Simulation summary

formula  symmetry  theory  remark  energy relative to the composition-weighted average of CaMg2Zn2 and CaIn2Zn2 in their I4/mmm forms [meV atom⁻¹]
Ca2MgIn3Zn4  C222  PBEsol  doubtful  -19.52